Simulation summary

pristine Cu(111), reaction Hf(NMe2)4 → C8H23HfN4* + H* (by C-H scission; Hf(NMe2)4 = tetrakis(dimethylamido)hafnium) at a full inhibitor layer of (dimethylamino)dimethyl(octyl)silane (bound by SiMe2(nOct)(NMe2) → SiC12H28N* + ½ H2; 1.3 per nm²), less one molecule per cell,, simulation cell cross-section 1.48 nm² by r2SCAN+rVV10 -> reacting C–H bond distance at the saddle point 1.84 Å, reacting H–Cu bond distance at the saddle point 1.83 Å, reacting C–Cu bond distance at the saddle point 3.01 Å
β-Si3N4 in P63/m, Fe on Si's site, net spin 5 μB at charge -1 and 4 μB at charge -2 by HISS (remark: such values missed their lab check) -> relaxation energy in charge state -1, from the equilibrium geometry of charge state -2 0.68 eV, Huang–Rhys factor on the q = -1 potential energy surface, starting from the q = -2 structure 7.0, accepting-mode phonon energy ħΩ for charge state -1, along the -1/-2 configuration coordinate 87 meV, relaxation energy in charge state -2, from the equilibrium geometry of charge state -1 0.66 eV, Huang–Rhys factor on the q = -2 potential energy surface, starting from the q = -1 structure 7.0, accepting-mode phonon energy ħΩ for charge state -2, along the -1/-2 configuration coordinate 83 meV
B substituting for one Si atom at a depth of 3.0 Å in Si-terminated NiSi2(111) by rev-vdW-DF2 -> B height above the topmost atoms of the clean surface -3.22 Å, off-centre displacement of the boron atom 0.18 Å, d_min(B–Ni) 2.21 Å, d_min(B–Si) 2.56 Å, Bader charge of the boron atom -0.08 e, maximal displacement magnitude among host atoms 0.29 Å
amorphous phase of In-Ga-Zn-O with 5:1:6 cation stoichiometry, O atom (bonded to 1 In, 1 Ga and 2 Zn at 1.84 to 2.38 Å), sample 1, generated by quenching, no defect introduced by r2SCAN with semicore states (remark: such values missed their lab check; a learned potential made the glass) -> nuclear quadrupole coupling constant C_Q of ¹⁷O -3.66 MHz